According to GGA-PBEsol, YInH6 (R-3m) has an electronic DOS in a window of about ±0.2 eV centered on the Fermi energy of 0.198 states/eV per atom. According to optB86b-vdW, ZrHfRu$_{2}$ (P4/mmm) has an electronic DOS in a window of about ±0.2 eV centered on the Fermi energy of 0.273 states/eV per atom and a mean Fermi velocity ⟨v$_{F}$⟩ of 5.204 10⁵ m/s. According to GGA-PBEsol, Mo$_{3}$TiC$_{2}$Ge$_{2}$ (P3m1) (on the lattice of Nb3TiC2Ge2) (remark: doubtful) has an electronic DOS in a window of about ±0.2 eV centered on the Fermi energy of 0.459 states/eV per atom. According to GGA-PBEsol, TaZrC2 (R3m) has an electronic DOS in a window of about ±0.2 eV centered on the Fermi energy of 0.476 states/eV per atom, a mean Fermi velocity ⟨v$_{F}$⟩ of 3.605 10⁵ m/s, a ħω_p (directional average) of 3.945 eV, a bare in-plane plasma frequency ω$_{p}$,ab of 4.367 eV, a Drude ħω_p (c-axis component) of 2.922 eV and a ρ$_{0λ}$ averaged over transport directions of 12.30 10⁻¹⁶ Ω m². According to HSE, Sc2SbBi (P63/mmc) (at 4 GPa) has an electronic DOS in a window of about ±0.2 eV centered on the Fermi energy of 0.147 states/eV per atom. At the DFT-LDA level, CuGaTe2 (R-3m) shows an electronic DOS in a window of about ±0.2 eV centered on the Fermi energy of 0.554 states/eV per atom and a mean Fermi velocity ⟨v$_{F}$⟩ of 7.717 10⁵ m/s. According to HSEsol, NbRh$_{3}$Ga$_{2}$ (P4/mmm) (on the lattice of VRh3Ga2) has an electronic DOS in a window of about ±0.2 eV centered on the Fermi energy of 0.244 states/eV per atom. At the rSCAN level, hafnium monosulfide (P6$_{3}$/mmc) (on the lattice of TiS) shows an electronic DOS in a window of about ±0.2 eV centered on the Fermi energy of 0.395 states/eV per atom and a mean Fermi velocity ⟨v$_{F}$⟩ of 4.705 10⁵ m/s.